Calculated properties

According to r2SCAN+D3(BJ), a sheet of ordered SnS0.5Se1.5 [Pc, No. 7] (1 layer) has a harmonic average of the effective mass of holes over crystal directions of 0.435 m_0.